{"compound": "removal of one chlorine atom from an isolated SiCl(OSiH3) molecule to leave Si(OSiH3)", "method": "r2SCAN-D4//ωB97X-D3(BJ)", "remark": "not checked against measurements", "bond dissociation energy at 0 K [eV]": 4.64}
{"compound": "the gas-phase dissociation AlH3(NMe3) → AlH2(NMe3) + H", "method": "B2GP-PLYP-D3(BJ)//ωB97X-D3(BJ)", "remark": "not checked against measurements", "bond dissociation energy at 0 K [eV]": 3.70}
{"compound": "gas-phase dissociation As(OMe)3 → As(OMe)2 + OCH3", "method": "ωB97M-V//ωB97X-D3(BJ)", "remark": "not checked against measurements", "bond dissociation energy at 0 K [eV]": 3.26}
{"compound": "removal of one iodine atom from an isolated GeCl3I molecule to leave GeCl3", "method": "PBE0-D3(BJ)//ωB97X-D3(BJ)", "remark": "not checked against measurements", "bond dissociation energy at 0 K [eV]": 2.51}
{"compound": "the gas-phase dissociation SiF3(OCH2CF3) → SiF3 + OCH2CF3", "method": "ωB97M-V//ωB97X-D3(BJ)", "remark": "not checked against measurements", "bond dissociation energy at 0 K [eV]": 5.40}
{"compound": "RhCl(CO)3 → RhCl(CO)2 + CO (gas phase)", "method": "r2SCAN-D4//ωB97X-D3(BJ)", "remark": "not checked against measurements", "bond dissociation energy at 0 K [eV]": 1.42}
{"compound": "gas-phase dissociation HfCpH → HfH + Cp", "method": "B2GP-PLYP-D3(BJ)//ωB97X-D3(BJ)", "remark": "not checked against measurements; a ground state's spin is unsure; a structure keeps a stray imaginary mode", "bond dissociation energy at 0 K [eV]": 4.70}
{"compound": "removal of one fluorine atom from an isolated GaHF molecule to leave GaH", "method": "r2SCAN-D4//ωB97X-D3(BJ)", "remark": "not checked against measurements", "bond dissociation energy at 0 K [eV]": 4.26}
{"compound": "Ir(NO) → Ir + NO (gas phase)", "method": "ωB97M-V//ωB97X-D3(BJ)", "remark": "not checked against measurements; unsure, as CCSD(T) disagrees; includes a large, rough spin-orbit shift", "bond dissociation energy at 0 K [eV]": 2.18}
{"compound": "W(C6H6)2 → W(C6H6) + C6H6 (gas phase)", "method": "PBE0-D3(BJ)//ωB97X-D3(BJ)", "remark": "not checked against measurements; a ground state's spin is unsure", "bond dissociation energy at 0 K [eV]": 4.09}
{"compound": "the gas-phase dissociation MoCl4(NMe2) → MoCl3(NMe2) + Cl", "method": "PBE0-D3(BJ)//ωB97X-D3(BJ)", "remark": "not checked against measurements", "bond dissociation energy at 0 K [eV]": 2.33}
{"compound": "the gas-phase dissociation CBr2I2 → CBrI2 + Br", "method": "B2GP-PLYP-D3(BJ)//ωB97X-D3(BJ)", "remark": "not checked against measurements", "bond dissociation energy at 0 K [eV]": 2.22}
{"compound": "gas-phase dissociation InF3(py) → InF2(py) + F", "system": "py: pyridine", "method": "r2SCAN-D4//ωB97X-D3(BJ)", "remark": "not checked against measurements", "bond dissociation energy at 0 K [eV]": 4.73}
{"compound": "gas-phase dissociation MoO2(NMe2) → MoO2 + NMe2", "method": "r2SCAN-D4//ωB97X-D3(BJ)", "remark": "not checked against measurements", "bond dissociation energy at 0 K [eV]": 3.78}
{"compound": "the gas-phase dissociation MgCp(NCO) → MgCp + NCO", "method": "r2SCAN-D4//ωB97X-D3(BJ)", "remark": "not checked against measurements", "bond dissociation energy at 0 K [eV]": 4.70}
{"compound": "SnH2(OH) → SnH2 + OH (gas phase)", "method": "r2SCAN-D4//ωB97X-D3(BJ)", "remark": "not checked against measurements", "bond dissociation energy at 0 K [eV]": 2.85}
{"compound": "the gas-phase dissociation SiBr3I → SiBr2I + Br", "method": "CCSD(T)//ωB97X-D3(BJ)", "remark": "not checked against measurements", "bond dissociation energy at 0 K [eV]": 3.68}
{"compound": "removal of one fluorine atom from an isolated ZrF4(CO) molecule to leave ZrF3(CO)", "method": "r2SCAN-D4//ωB97X-D3(BJ)", "remark": "not checked against measurements", "bond dissociation energy at 0 K [eV]": 6.20}
{"compound": "removal of one chlorine atom from an isolated SCl3 molecule to leave SCl2", "method": "CCSD(T)//ωB97X-D3(BJ)", "remark": "not checked against measurements", "bond dissociation energy at 0 K [eV]": 0.60}
{"compound": "removal of one hydrogen atom from an isolated HOCH2CH2OH molecule to leave HOCHCH2OH", "system": "parent molecule: ethylene glycol", "method": "ωB97M-V//ωB97X-D3(BJ)", "remark": "not checked against measurements", "bond dissociation energy at 0 K [eV]": 3.96}
{"compound": "gas-phase dissociation SnCl2(OEt) → SnCl2 + OEt", "method": "r2SCAN-D4//ωB97X-D3(BJ)", "remark": "not checked against measurements; a structure keeps a stray imaginary mode", "bond dissociation energy at 0 K [eV]": 1.33}
{"compound": "removal of one fluorine atom from an isolated ZnFCl molecule to leave ZnCl", "method": "ωB97M-V//ωB97X-D3(BJ)", "remark": "not checked against measurements", "bond dissociation energy at 0 K [eV]": 5.16}
{"compound": "the gas-phase dissociation GaH2(NMe3) → GaH(NMe3) + H", "method": "B2GP-PLYP-D3(BJ)//ωB97X-D3(BJ)", "remark": "not checked against measurements", "bond dissociation energy at 0 K [eV]": 1.96}
{"compound": "gas-phase dissociation EtPO3H2 → CH2P(O)(OH)2 + CH3", "system": "parent molecule: ethylphosphonic acid", "method": "PBE0-D3(BJ)//ωB97X-D3(BJ)", "remark": "not checked against measurements", "bond dissociation energy at 0 K [eV]": 3.78}
{"compound": "removal of one fluorine atom from an isolated IrF(CO)2 molecule to leave Ir(CO)2", "method": "PBE0-D3(BJ)//ωB97X-D3(BJ)", "remark": "not checked against measurements", "bond dissociation energy at 0 K [eV]": 4.68}
{"compound": "Ru(PH3) → Ru + PH3 (gas phase)", "method": "B2GP-PLYP-D3(BJ)//ωB97X-D3(BJ)", "remark": "not checked against measurements; a species has a lower, rearranged form; an atom's spin-orbit lowering may be too small", "bond dissociation energy at 0 K [eV]": 1.24}
{"compound": "gas-phase dissociation TiCp(NH2)2 → TiCp(NH2) + NH2", "method": "PBE0-D3(BJ)//ωB97X-D3(BJ)", "remark": "not checked against measurements", "bond dissociation energy at 0 K [eV]": 3.77}
{"compound": "removal of one hydrogen atom from an isolated CHF2CH2 molecule to leave CHF2CH", "system": "parent molecule: 2,2-difluoroethyl radical", "method": "CCSD(T)//ωB97X-D3(BJ)", "remark": "not checked against measurements", "bond dissociation energy at 0 K [eV]": 4.72}
{"compound": "gas-phase dissociation Cu(nacnac)(NH3) → Cu(NH3) + nacnac", "system": "nacnac: N,N'-dimethyl-2,4-pentanediiminato", "method": "ωB97M-V//ωB97X-D3(BJ)", "remark": "not checked against measurements", "bond dissociation energy at 0 K [eV]": 3.73}
{"compound": "gas-phase dissociation InMe(SiH3) → In(SiH3) + CH3", "method": "PBE0-D3(BJ)//ωB97X-D3(BJ)", "remark": "not checked against measurements", "bond dissociation energy at 0 K [eV]": 1.27}
{"compound": "gas-phase dissociation IrCp(CO)(SMe2) → IrCp(CO) + Me2S", "method": "B2GP-PLYP-D3(BJ)//ωB97X-D3(BJ)", "remark": "not checked against measurements; a ground state's spin is unsure", "bond dissociation energy at 0 K [eV]": 2.49}
{"compound": "Mg(OH)2 → Mg(OH) + OH (gas phase)", "method": "ωB97M-V//ωB97X-D3(BJ)", "remark": "not checked against measurements", "bond dissociation energy at 0 K [eV]": 4.70}